Computed values

Ca$_6$Cr$_2$O in Fm$\bar{3}$m
functional: r²SCAN
remark: not the ground state
total magnetic moment per atom: 1.02 Bohr magnetons per atom

Mn3CuAl4 in Pmmm
functional: PBEsol
longest center-to-vertex distance in the Cu coordination polyhedron: 2.959 Å

Ta2Nb3Ti2 in R-3m
functional: OFR2
DOS near E$_F$ (about ±0.2 eV): 1.709 states/eV per atom

Ag4Sb in C2/m
functional: PBEsol
DOS near E$_F$ (about ±0.2 eV): 0.283 states/eV per atom
Voigt–Reuss–Hill shear modulus: 24.74 GPa
VRH-averaged elastic modulus E: 68.65 GPa
Poisson's ratio (Hill): 0.387
isotropic aggregate V$_P$: 3.653 km s⁻¹
transverse wave speed c$_T$ in a polycrystalline solid: 1.566 km s⁻¹